Computed values

We ran r2SCAN+rVV10 with HSE06 band edges on a Fm-3m HfO2 (110)/P-31m CdAs2O6 (10-10) junction and found that its valence offset (film less substrate) is 0.848 eV and its conduction offset (film less substrate) is 2.06 eV.
We ran r2SCAN+rVV10 with HSE06 band edges on a Cmcm KCuO2 (110)/P4mm BaTiO3 (110) junction and found that its valence offset (film less substrate) is 0.0353 eV and its conduction offset (film less substrate) is -0.306 eV.